DFT results

Compound	Space group	System	Theory	Remark	Direction-averaged hole mass mh (harmonic mean) [mₑ]
Ga3B3N5As	Cm	+0.8% uniaxial strain along [100]	DFT-PBE	doubtful	0.390
AlSe	-	sheet, on the lattice of GaSe	DFT-PBEsol	-	2.563
BaAl2SnO6	#155	-	DFT-PBE	doubtful	1.021
LaScO3	#156	pressurized to 4 GPa	mBJ	doubtful	2.432
Sn3CdO4	#8	-	DFT (LDA)	-	1.534
SrCaTi2O6	#121	+1.6% biaxial (001) strain at constant perpendicular cell length	DFT (LDA)	doubtful	1.787
GaAlO3	#155	in the unit cell of InAlO3	revPBE	doubtful	1.692
Cd10SSe9	#8	under +3% shear between [010] and [100]	optB88-vdW	-	0.163